Simulation summary

With non-spin-polarized r2SCAN+rVV10//rev-vdW-DF2, we obtain for the reaction N(CH3)3* → CH3N(CH2)CH3* + H* on γ-TiAl(110) (remark: the same calculation in rev-vdW-DF2 missed its lab check; these minima needn't be the lowest) a forward barrier from the local minimum just before the transition state of 1.671 eV and a reverse barrier from the local minimum just after the transition state of 1.774 eV.

With LAK + Landauer transport, we obtain for H solute at the fcc Rh Σ3 (112)[1-10] STGB (solute in interstitial positions, 1.41 per nm² of boundary area) (remark: the same calculation in r2SCAN missed its lab check on pure metals' clean boundaries; may not be converged) a specific resistance added to the clean boundary's of 0 fΩ m², a specific resistance of 0.347 fΩ m², a mean electron reflection probability of 44.8 % and a Landauer conductance per area of 1.290 ×10¹⁵ S/m².

With ωB97M-V//ωB97X-D3(BJ), we obtain for the gas-phase ion-pair formation e⁻ + Ta(NtBu)(NH2)2 → Ta(NH2)2⁻ + NtBu⁺ (rearranged) + e⁻ (remark: not checked against measurements) a thermochemical threshold energy at 0 K of 11.66 eV.

With HSE06 ΔSCF on r2SCAN+rVV10 geometries, we obtain for a C atom (bonded to 2 C and N) of intact adsorbed aniline on bare GaN(10-10) (coverage 1.01 per nm²) (remark: not checked against measurements; less sure, as electrons probably drifted into a level that the hole pulls down) a core-level C 1s binding-energy shift (relative to C bonded to N and 2 C in gaseous aniline) of 0.11 eV.

Calculations on Si-O bond breaking by H2O, with assistance from H2SO4, in the water-solvated Si(OH)3-OSiH3 cluster model of SiO2 (microsolvated by 3 additional H2O, c(preassociated etchant) = 1 mol/L, associative path) with ωB97M-V/SMD//B3LYP-D4 (remark: this method missed its lab check) yield an electronic energy of the reactant complex relative to the separated reactants of -52.3 kJ/mol, an electronic energy of the first transition state relative to the separated reactants (Si-O forms and H transfer) of 6.9 kJ/mol, an electronic energy of the first intermediate relative to the separated reactants (adduct) of 0.7 kJ/mol, an electronic energy of the second transition state relative to the separated reactants (H transfer) of 14.2 kJ/mol, an electronic energy of the second intermediate relative to the separated reactants (adduct) of 7.0 kJ/mol and an electronic energy of the third transition state relative to the separated reactants (Si-O breaks) of 7.7 kJ/mol.

Calculations on Cu vacancy in Cu2Al3 [P-3m1] with LAK + defect scattering theory (remark: not checked against measurements) yield a residual resistivity in the dilute limit (averaged over directions) of 3.95 μΩ cm per at.%.

Calculations on the etch step (*O)3GeF + HF(g) → (*O)2GeF2 + *OH (HF breaking the Ge-O back bond; Ge in place of the reacting Si atom) on α-cristobalite SiO2(101) surface with 4.9 single silanols/nm² (1.63 nm² slab model) with RPBE//r2SCAN+rVV10 (remark: not checked against measurements) yield an adsorption energy before reaction (negative if bound) of -0.35 eV, a reaction energy (from the separated reactants to the product) of 0.05 eV and a reaction energy (from the separated reactants to the product, at the best site found) of 0.06 eV.

With CCSD(T)//ωB97X-D3(BJ), we obtain for the gas-phase dissociative electron attachment e⁻ + SnH2Cl → SnHCl⁻ + H (remark: not checked against measurements) a thermochemical threshold energy at 0 K of 0.14 eV.

Calculations on Al on Co's site in B20 CoSi [P213] with RPBE (remark: not checked against measurements) yield a relaxation volume of 7.2 Å³, a slope of the formation energy with tensile biaxial strain in the (001) plane of -112 meV/% and a slope of the formation energy with tensile strain under uniaxial stress along [100] of -40 meV/%.

With ωB97X-D3(BJ), we obtain for gaseous Zr(NEt2)2⁺ (doublet, rearranged, cation of: bis(diethylamido)zirconium) a zero-point energy of 7.594 eV.

Calculations on W(C2H4)(CO)4 → W(CO)4 + C2H4 (gas phase) with B2GP-PLYP-D3(BJ)//ωB97X-D3(BJ) (remark: not checked against measurements) yield a bond dissociation energy at 0 K of 1.79 eV.

Calculations on B2 nickel beryllide (DFT-r2SCAN optimised crystal structure) with r2SCAN (remark: the lattice has imaginary phonons at 295 K in one or more functionals) yield a ballistic conductance per area (across the (001) plane) of 0.997 ×10¹⁵ S/m², a ballistic conductance per area (across the (110) plane) of 0.964 ×10¹⁵ S/m² and a ballistic conductance per area (across the (111) plane) of 0.993 ×10¹⁵ S/m².

With RPBE, we obtain for the bcc Mo/CsCl-type NiAl interface with contact planes Mo(110)//NiAl(110) (lower crystal first, 6:4 ratio of surface cells, max. strain 2.5%, 16° between close-packed directions of adjacent crystals) (remark: the same calculation in r2SCAN missed its lab check; an idealized interface) a work of adhesion (between the lower Mo and the upper NiAl) of 3.10 J/m².

With r2SCAN on r2SCAN+rVV10 geometries, we obtain for a surface Si atom (bonded to 3 Co and 3 Si, and to C of the adsorbate; level with the adsorbate-free surface's top heavy atom) beside reacted ZnMe2 (split into CH3Zn (on Co) and CH3 (on Si)) on CoSi2(111) (bare, Si-Co-Si termination) (adsorbed at an areal density of 0.91/nm²) (remark: other products may be lower) a Bader charge of Si (ground state) of 1.07 e and a Bader charge of Si (with the core hole, counting its charge) of 0.02 e.

Calculations on the band of the Hf-O stretch of OH bonded to Hf (one mode per cell) at the reacting site before the step O-H* + WF6 → O-WF5* + HF on HfO2(-111) (monoclinic, hydroxylated, terminal OH 2.3/nm², bridging OH 2.3/nm²) (A_cell = 1.3 nm²) with r2SCAN+rVV10 (remark: not checked against measurements; less sure, as it couples to atoms that were held) yield an infrared intensity (per cell, field normal to the surface) of 26 km/mol.

Calculations on the band of the antisymmetric Si-N stretch of N bonded to Hf and two Si (one mode per cell) at the reacting site before the step N-HfCl3* + NH3 → N-HfCl2(NH2)* + HCl (earlier: HfCl4 binds at N-H and loses Cl as HCl) on β-Si3N4(0001) surface terminated with 6.0 NH2 and 6.0 NH per nm² (A_cell = 1.5 nm²) with r2SCAN+rVV10 (remark: not checked against measurements) yield an infrared intensity (per cell, field normal to the surface) of 60 km/mol.